[DFT (r2SCAN)] Sr5Tl3 [Fmmm], Ga substituting for Tl (10-fold site), 1 in 12: density of states within about 0.4 eV of the Fermi level = 1.024 states/eV per atom
[HISS] SrMgGa4 [P-6m2], (11-20) surface, 6.6 Å film: calculated band gap = 0.00 eV
[DFT (r2SCAN)] Ruddlesden-Popper Ba2SnO4, Re at the Sn position, 1 of 5 replaced: net spin moment of the cell = 3 μB
[r2SCAN+rVV10] TiCr [P6₃/mmc]: density of states within about 0.4 eV of the Fermi level = 1.260 states/eV per atom
[N12] cubic perovskite TlMnCl3 [Pm-3m]: largest spin moment on one atom = 4.279 μB [measured: TlMnCl3 (phase not stated): ordered moment 4.7 μB (for Mn, 77 K)]
[DFT (PBEsol)] FePd₃ (100) [I4/mmm], 5.8 Å thick film: calculated band gap = 0.00 eV [measured: bulk FePd3 (Pm-3m): band gap 0 eV (a metal, no gap)]
[DFT (r2SCAN)] CaFe2SiP [I4mm], (100) surface, 3.9 Å film (remark: doubtful: it includes the strain energy of another functional's geometry): surface energy = 1.48 J/m²
[DFT-LDA] YSO [Cmce], (110) surface, 10.2 Å film (remark: doubtful: it includes the strain energy of another functional's geometry): surface energy = 1.31 J/m²
[DFT (r2SCAN)] Y₃Cu₃Al₂In [Amm2] (remark: doubtful: the reference from which the result counts may be unsound): energy of mixing from YCuIn and YCuAl in the P-62m structure = 2.951 meV/atom
[hybrid DFT (HSE06)] SrPtZn (10-10) [P-62m], 12.5 Å thick film: calculated band gap = 0.00 eV
[DFT (r2SCAN)] Ba₂Ir₂AlIn₇ [P2/m]: density = 8.247 g/cm³, mean distance to the nearest neighbour = 2.828 Å, lattice constant a = 7.954 Å, lattice constant b = 4.450 Å, lattice constant c = 8.477 Å, β of the conventional cell = 91.25 °
[hybrid DFT (HSE06)] HfIr₂Zn (110) [Fm-3m], 8.8 Å thick film: work function = 4.53 eV